Calculated properties

Calculations on Tl$_{3}$In(AsO$_{4}$)$_{2}$ [C2/m] with HSE06 hybrid DFT yield a computed minimum direct energy gap of 3.76 eV, a computed energy gap including spin-orbit interaction of 3.54 eV and a computed min. direct gap (incl. SOC) of 3.61 eV. With HSE06 hybrid DFT, we obtain for Sr$_{3}$Se$_{2}$I$_{2}$ [C2/m] a computed minimum direct energy gap of 3.87 eV, a computed energy gap including spin-orbit interaction of 3.48 eV and a computed min. direct gap (incl. SOC) of 3.80 eV. Calculations on Li$_{4}$PdCrO$_{6}$ [C2] with r2SCAN meta-GGA yield a computed minimum direct energy gap of 0.50 eV. With HSE06 hybrid DFT, we obtain for BaBiBSe$_{4}$ [C2/m] a computed minimum direct energy gap of 2.19 eV, a computed energy gap including spin-orbit interaction of 1.62 eV and a computed min. direct gap (incl. SOC) of 1.92 eV.